DFT results

When Zr3ScN2 (P63/mmc) is calculated with r2SCAN, the volume is 16.2 Å³/atom.